Formula	Case	Functional	Remark	Result
the aqueous cleavage of the Ge-O bond of GeCl2(OH)-OGeH3 (a cluster model of GeO2) by acid hydrolysis with H3O⁺	3 further explicit waters, etchant at 1 mol/L, associative path	ωB97M-V/C-PCM//B3LYP-D4	this method missed its lab check	ΔG of the reactant complex vs. separated reactants (25 °C) 37.3 kJ/mol; free energy of the Ge–O bond-forming transition state TS1 relative to the isolated reactants at 25 °C 54.8 kJ/mol; Gibbs free energy at 25 °C of adduct intermediate Int1 referenced to the infinitely separated reactants 60.5 kJ/mol; ΔG(separated reactants → adduct Int2) at 25 °C 56.9 kJ/mol; Gibbs energy ΔG at 25 °C of the third intermediate (an adduct) referenced to infinitely separated reactants 53.5 kJ/mol; free energy of the Ge–O bond-breaking transition state TS4 relative to the isolated reactants at 25 °C 63.8 kJ/mol
unsupported 8-cation-layer (011) slab cleaved from ferroelectric o-HfO2 (Pca21)	in-plane lattice biaxially strained by +1.5%, c is the polar axis, negative face decorated with H⁺ and positive face with OH⁻, each at 1 per 38 Å²	HSE06 on r2SCAN+rVV10 geometries	this method missed its lab check; sensitive to the arrangement of H; the k-mesh can miss a band edge	depth of the bulk valence band maximum below the vacuum level of the positive polar face 8.38 eV; E_vac − E_VBM(bulk) at the negative polar surface 6.63 eV
bare Mo(110)	surface Mo atom (bonded to 10 Mo, and to 2 C and Mo of the adsorbate; 0.2 Å above the adsorbate-free surface's top heavy atom; one of 2 alike) beside intact adsorbed Mo(C6H6)2, coverage 0.89 per nm²	RPBE ΔSCF on r2SCAN+rVV10 geometries	its lab check passed, but had no case like this; partly dissociated, with a bond stretched by over 18%; at best metastable, as a reacted form is lower	binding energy E_b of the molybdenum 3d5/2 level with respect to the Fermi energy after calibration to one experimental line 227.84 eV; Mo 3d5/2 binding energy shift relative to the substrate peak -0.06 eV
p(2×2)-reconstructed clean Ge(100) with buckled dimers	recoil ejection of Ge from the surface, kick along the outward normal to the Ge atom, which has 3 Ge-Ge bonds to the surface and is outermost, 1.28 nm² cell at 0 K	r2SCAN molecular dynamics	not checked against measurements	outward E_kin of Ge after escape (estimate for 6.674 eV recoil) 0.32 eV; outward E_kin of Ge after escape (estimate for 6.944 eV recoil) 0.78 eV; outward E_kin of Ge after escape (estimate for 7.516 eV recoil) 1.56 eV